Computed values

ωB97M-V/SMD//B3LYP-D4 with no outer waters run on [Zn(CN)(H2O)5]⁺(aq), octahedral, singlet, ligand bound by 1 C; ligand, in any protonation state: cyanide finished: HOMO level = -11.044 eV, lowest unoccupied molecular orbital (LUMO) energy (state may be diffuse) = 0.499 eV, implicit-solvent free energy of solvation = -369.6 kJ mol⁻¹, electric dipole moment μ (centre-of-mass origin) = 12.19 D
ωB97M-V/SMD//B3LYP-D4 with no outer waters run on aqueous [CeF(H2O)7]²⁺, distorted dodecahedral, doublet finished: HOMO level = -8.796 eV, lowest unoccupied molecular orbital (LUMO) energy (state may be diffuse) = 0.212 eV, implicit-solvent free energy of solvation = -998.8 kJ mol⁻¹, electric dipole moment μ (centre-of-mass origin) = 16.91 D